First-principles data

Li-Ti co-doped wurtzite AlN with 4.17% Li and 8.33% Ti on the cation sites, zero external stress, random alloy modelled by one Al42Ti4Li2N48 SQS / r2SCAN+rVV10 / average Born effective charge of Al perpendicular to the c axis 2.59 e / mean BEC of Al along c 2.74 e / average Born effective charge of Ti perpendicular to the c axis 3.35 e / mean BEC of Ti along c 3.78 e / average Born effective charge of Li perpendicular to the c axis 0.88 e / mean BEC of Li along c 0.94 e
Li-Si co-doped wurtzite AlN with 12.5% Li and 25% Si on the cation sites, zero external stress, random alloy modelled by one Al30Si12Li6N48 SQS / r2SCAN+rVV10 / average Born effective charge of Al perpendicular to the c axis 2.56 e / mean BEC of Al along c 2.72 e / average Born effective charge of Li perpendicular to the c axis 0.87 e / mean BEC of Li along c 0.97 e / average Born effective charge of Si perpendicular to the c axis 3.13 e / mean BEC of Si along c 3.20 e
wurtzite-type AlN with yttrium substituted on 8.33% of the cation sites, film orientation (0001), -2% biaxial strain, Al44Y4N48 simulation cell, one quasi-random structure / r2SCAN+rVV10 / average Born effective charge of Al perpendicular to the c axis 2.55 e / mean BEC of Al along c 2.68 e / average Born effective charge of Y perpendicular to the c axis 3.25 e / mean BEC of Y along c 3.32 e / average Born effective charge of N perpendicular to the c axis -2.61 e / mean BEC of N along c -2.74 e
wurtzite-type AlN with boron substituted on 4.17% of the cation sites, zero external stress, random alloy modelled by one Al46B2N48 SQS / r2SCAN+rVV10 / average Born effective charge of Al perpendicular to the c axis 2.53 e / mean BEC of Al along c 2.69 e / average Born effective charge of B perpendicular to the c axis 2.39 e / mean BEC of B along c 2.33 e / average Born effective charge of N perpendicular to the c axis -2.52 e / mean BEC of N along c -2.68 e
monoclinic (P21/c) Hf0.5Zr0.5O2 with Al on 6.25% of the cation sites and compensating vacancies on 1.56% of the O sites, clamped to the polar phase's (001) plane at -2% biaxial strain, in its own lowest orientation, one quasi-random Hf15Zr15Al2O63 cell / r2SCAN+rVV10 / average Born effective charge of Al 3.37 e / average Born effective charge of Hf 5.13 e / average Born effective charge of Zr 5.23 e / average Born effective charge of O -2.57 e
Al-doped t-ZrO2 (P42/nmc) with 6.25% cation substitution, 1.56% charge-compensating and 3.12% uncompensated O vacancies per O site, zero external stress, random alloy modelled by one Zr30Al2O61 SQS / r2SCAN+rVV10 / average Born effective charge of Al 3.28 e / average Born effective charge of Zr 5.27 e / average Born effective charge of O -2.70 e
wurtzite-type AlN with lutetium substituted on 8.33% of the cation sites, film orientation (0001), +3% biaxial strain, Al44Lu4N48 simulation cell, one quasi-random structure / r2SCAN+rVV10 / average Born effective charge of Al perpendicular to the c axis 2.57 e / mean BEC of Al along c 2.76 e / average Born effective charge of Lu perpendicular to the c axis 2.79 e / mean BEC of Lu along c 3.26 e / average Born effective charge of N perpendicular to the c axis -2.59 e / mean BEC of N along c -2.80 e
wurtzite Al0.75Sc0.25N with Mg on 8.33% of the cation sites and Hf on 8.33% of the cation sites, stress-free, one quasi-random Al28Sc12Hf4Mg4N48 cell / r2SCAN+rVV10 / average Born effective charge of Al perpendicular to the c axis 2.64 e / mean BEC of Al along c 2.76 e / average Born effective charge of Hf perpendicular to the c axis 3.55 e / mean BEC of Hf along c 4.11 e / average Born effective charge of Sc perpendicular to the c axis 3.00 e / mean BEC of Sc along c 3.30 e
Pca2₁ HfO2 with 6.25% Al on cation sites, compensated by vacancies on 1.56% of O sites, film orientation (111), -1% biaxial strain, Hf30Al2O63 simulation cell, one quasi-random structure / r2SCAN+rVV10 / average Born effective charge of Al 3.35 e / average Born effective charge of Hf 5.16 e / average Born effective charge of O -2.56 e
polar orthorhombic (space group No. 29) Hf0.5Zr0.5O2 co-substituted with Al (6.25% of cation sites) and Ge (3.12% of cation sites) plus compensating O-site vacancies (1.56% of O sites), zero external stress, random alloy modelled by one Zr15Hf14Al2GeO63 SQS / r2SCAN+rVV10 / average Born effective charge of Al 3.34 e / average Born effective charge of Hf 5.19 e / average Born effective charge of Zr 5.28 e / average Born effective charge of Ge 4.40 e / average Born effective charge of O -2.59 e
wurtzite AlN with La on 25% of the cation sites, stress-free, one quasi-random Al36La12N48 cell / r2SCAN+rVV10 / average Born effective charge of Al perpendicular to the c axis 2.63 e / mean BEC of Al along c 2.72 e / average Born effective charge of La perpendicular to the c axis 3.81 e / mean BEC of La along c 3.97 e / average Born effective charge of N perpendicular to the c axis -2.93 e / mean BEC of N along c -3.03 e
wurtzite Al0.67Sc0.33N with Mg on 2.08% of the cation sites and Hf on 2.08% of the cation sites, stress-free, one quasi-random Al30Sc16HfMgN48 cell / r2SCAN+rVV10 / average Born effective charge of Al perpendicular to the c axis 2.64 e / mean BEC of Al along c 2.77 e / average Born effective charge of Sc perpendicular to the c axis 2.99 e / mean BEC of Sc along c 3.25 e / average Born effective charge of Mg perpendicular to the c axis 1.83 e / mean BEC of Mg along c 1.92 e